- hexagonal V4GaGeC2(11-20) slab [P-6m2, hexagonal], thickness t = 5.9 Å: r2SCAN γ_surf 2.63 J/m2
- cubic RhPdAgIn(110) slab [F-43m, cubic], thickness t = 6.7 Å: r2SCAN γ_surf 1.38 J/m2
- monoclinic PdAgF4(001) slab [P21/c, monoclinic], thickness t = 5.6 Å: r2SCAN γ_surf 0.43 J/m2
- trigonal MgCd2S2Te(11-20) slab [P3m1, trigonal], thickness t = 8.5 Å: PBEsol+D3 (remark: doubtful: it includes the strain energy of another functional's geometry) γ_surf 0.53 J/m2
- cubic IrRhZnGa(110) slab [F-43m, cubic], thickness t = 4.2 Å: r2SCAN γ_surf 2.00 J/m2
- tetragonal Pt3Ni(100) slab [I4/mmm, tetragonal], thickness t = 7.7 Å: PET-OMat-S (machine-learned potential) γ_surf 2.02 J/m2
- L21 YAu2In(110) slab, thickness t = 4.9 Å: HSE06 (remark: doubtful: it includes the strain energy of another functional's geometry) γ_surf 0.96 J/m2
- monoclinic BaTiO3(001) slab [P21/m, monoclinic], thickness t = 6.3 Å: r2SCAN γ_surf 0.40 J/m2
- hexagonal MgLaPd(10-10) slab [P-62m, hexagonal], thickness t = 19.8 Å: PET-MAD-S 1.6 (machine-learned potential) γ_surf 1.08 J/m2
- Y3NbRu4 [P4/mmm], (110) surface, 9.3 Å film: HSE06 (remark: doubtful: it includes the strain energy of another functional's geometry) γ_surf 1.84 J/m2
- rhombohedral Ta2W2Mo(11-20) slab [R-3m, rhombohedral], thickness t = 9.0 Å: MACE-MPA-0 (machine-learned potential) γ_surf 2.90 J/m2
- Y2Ni3Cu [P63/mmc], (10-10) surface, 8.8 Å film: LDA (remark: doubtful: it includes the strain energy of another functional's geometry) γ_surf 1.69 J/m2